Simulation summary

* orthorhombic Fe2N, (001) face, 9.5 Å film: PBE mean distance to the nearest neighbour 1.873 Å, distance between the film's outermost nuclei 8.137 Å, shortest distance between two atoms 1.849 Å
* rhombohedral Cu3AgO2 in R-3m, (0001) face, 6.2 Å film: PBE mean distance to the nearest neighbour 1.924 Å, distance between the film's outermost nuclei 5.063 Å, shortest distance between two atoms 1.823 Å
* MgTa2O6 in P42/mnm, (001) surface, 13.8 Å film: PBEsol mean distance to the nearest neighbour 1.928 Å, distance between the film's outermost nuclei 13.10 Å, shortest distance between two atoms 1.850 Å
* orthorhombic MoTiSi4 in F222, (110) face, 8.0 Å film: LDA mean distance to the nearest neighbour 2.464 Å, distance between the film's outermost nuclei 7.224 Å, shortest distance between two atoms 2.415 Å
* Ta2VC3 in Immm, (001) surface, 4.6 Å film: LDA mean distance to the nearest neighbour 2.103 Å, distance between the film's outermost nuclei 2.980 Å, shortest distance between two atoms 2.071 Å
* monoclinic ordered BiSbSe0.5Te2.5 in Pm, ultrathin sheet, 2 layers: r2SCAN+D3(BJ) mean distance to the nearest neighbour 2.943 Å, height between the outermost atoms 17.85 Å, mean spacing of the layers 10.32 Å
* zinc-blende BeS, (110) face, 20.7 Å film: r²SCAN mean distance to the nearest neighbour 2.087 Å, distance between the film's outermost nuclei 19.14 Å, shortest distance between two atoms 2.019 Å
* monoclinic Al5In in C2/m, (010) face, 4.5 Å film: PBE mean distance to the nearest neighbour 2.946 Å, distance between the film's outermost nuclei 3.002 Å, shortest distance between two atoms 2.945 Å
* cubic Al3Rh in Pm-3m, (111) face, 17.7 Å film: PBEsol mean distance to the nearest neighbour 2.635 Å, distance between the film's outermost nuclei 15.82 Å, shortest distance between two atoms 2.570 Å
* monoclinic PbGeO2 in Pc, ultrathin sheet, 2 layers: rev-vdW-DF2 mean distance to the nearest neighbour 2.003 Å, height between the outermost atoms 8.414 Å, mean spacing of the layers 5.657 Å
* hexagonal GeC in P6_3/mmc, ultrathin sheet, 2 layers: rev-vdW-DF2 mean distance to the nearest neighbour 1.862 Å, height between the outermost atoms 3.635 Å, mean spacing of the layers 3.612 Å
* CuBiOTe in P4/nmm, (100) surface, 10.0 Å film: PBEsol mean distance to the nearest neighbour 2.363 Å, distance between the film's outermost nuclei 8.385 Å, shortest distance between two atoms 2.139 Å